crystal & space group & method & shear modulus [GPa] & Young's modulus [GPa] \\
\hline
Ga$_{5}$As$_{3}$Te$_{3}$ & Cm & DFT (r2SCAN) & 33 & 80 \\